Computed values

| Formula | Space group | Functional | Shear modulus [GPa] | Young's modulus E [GPa] | Poisson's coefficient ν | ρ [g cm⁻³] | B [GPa] | Universal elastic anisotropy index |
|---|---|---|---|---|---|---|---|---|
| tetragonal Ca4MgAu5 | P4/mmm, no. 123 | r²SCAN | 22.2 | 59.2 | 0.34 | 8.72 | 60.5 | 0.15 |